{"formula": "Pd3Ag", "sg": "Pm-3m", "case": "(111) surface, 9.0 Å film", "xc": "r2SCAN+SOC", "WF [eV]": 5.03}
{"formula": "Au7CuAl2", "sg": "I4/mmm", "case": "(100) surface, 8.3 Å film", "xc": "HSE", "WF [eV]": 4.74}
{"formula": "(110) tetragonal ZrTiPd surface", "sg": "P4/mmm, #123", "case": "9.0 Å film", "xc": "r²SCAN", "WF [eV]": 3.81}
{"formula": "NiBi3", "sg": "Pnma", "case": "(010) surface, 8.2 Å film", "xc": "GGA-PBEsol", "WF [eV]": 4.17}
{"formula": "Zr4NS", "case": "(110) film, about 8 Å thick ({100} on the underlying tetragonal axes), with O for the outermost S", "xc": "r²SCAN", "WF [eV]": 3.19}
{"formula": "monoclinic HfTaS2Se2", "sg": "Cm, #8", "case": "2D slab, 2 layers", "xc": "rVV10", "remark": "doubtful", "WF [eV]": 5.02}
{"formula": "(100) monoclinic Ag5Sn surface", "sg": "C2/m, #12", "case": "9.5 Å film", "xc": "r²SCAN", "WF [eV]": 4.47}
{"formula": "(110) tetragonal VMn2Zn surface", "sg": "P4/mmm, #123", "case": "8.2 Å film", "xc": "GGA-PBEsol", "remark": "doubtful", "WF [eV]": 4.97}
{"formula": "(11-20) hexagonal Zr2SbP surface", "sg": "P63/mmc, #194", "case": "3.8 Å film", "xc": "r²SCAN", "WF [eV]": 4.63}
{"formula": "Sr2IrAuIn4", "sg": "Amm2", "case": "(010) surface, 4.5 Å film", "xc": "GGA-PBEsol", "WF [eV]": 3.26}
{"formula": "(001) orthorhombic CaPdAs2 surface", "sg": "Cmcm, #63", "case": "9.3 Å film", "xc": "HSE03", "WF [eV]": 4.07}
{"formula": "SrCa4Mg", "case": "thin film exposing the (110) face, about 8 Å thick (on the ordered crystal's own axes)", "xc": "AM05", "WF [eV]": 1.54}
{"formula": "(100) monoclinic MgPt2Si2 surface", "sg": "C2/m, #12", "case": "9.9 Å film", "xc": "rVV10", "WF [eV]": 4.35}
{"formula": "monoclinic NbTi2Sn2S10", "sg": "C2/m, #12", "case": "2D slab, 2 layers", "xc": "MVS", "remark": "doubtful: the cells may differ in a second way, such as a distortion that only some of them made, so their differences needn't come from the stated change", "WF [eV]": 6.04}
{"formula": "(10-10) hexagonal Hf3Co2Au3 surface", "sg": "P-62m, #189", "case": "12.0 Å film", "xc": "vdW-DF-C09", "WF [eV]": 3.65}
{"formula": "(101) tetragonal V3Cr2Ru surface", "sg": "P4/mmm, #123", "case": "11.0 Å film", "xc": "r2SCAN+rVV10", "WF [eV]": 3.98}